K6OTe2 [P-3m1] by r²SCAN+rVV10 -> volume 31.8 Å³/atom